ordered MnNi2Si0.5Ge0.5 (space group P4/mmm)
functional: DFT (PBEsol)
speed of sound (shear waves, polycrystal): 2.120 km/s
Debye temperature from elastic wave velocities: 318.4 K

Mn2PbS6 (space group P-31m)
functional: DFT (PBEsol)
remark: not the ground state
speed of sound (shear waves, polycrystal): 2.120 km/s
Debye temperature from elastic wave velocities: 264.2 K

CoIrMoRh (space group Pmmm)
functional: DFT (PBEsol)
speed of sound (shear waves, polycrystal): 3.510 km/s
Debye temperature from elastic wave velocities: 492.4 K

As4BGa3 (space group Cm)
functional: DFT (PBEsol)
speed of sound (shear waves, polycrystal): 3.091 km/s
Debye temperature from elastic wave velocities: 373.4 K

ordered NbCo2Al0.5Ga0.5 (space group I-4m2)
functional: PET-OMat-S (machine-learned potential)
speed of sound (shear waves, polycrystal): 2.887 km/s
Debye temperature from elastic wave velocities: 408.7 K

CoNiPb2Zr2 (space group P-4m2)
functional: DFT (PBEsol)
speed of sound (shear waves, polycrystal): 2.219 km/s
Debye temperature from elastic wave velocities: 275.0 K

tungsten monocarbide (WC) (space group P63/mmc)
functional: DFT-LDA
speed of sound (shear waves, polycrystal): 4.157 km/s
Debye temperature from elastic wave velocities: 631.7 K
experiment: WC (P-6m2): transverse speed of sound 4.18 km/s (ultrasonic), Debye temperature 617 K (from elastic constants, per gram-atom basis, average or preferred value)

Pt3V (space group Pmmn)
functional: HSE06 hybrid DFT
speed of sound (shear waves, polycrystal): 2.033 km/s
Debye temperature from elastic wave velocities: 280.3 K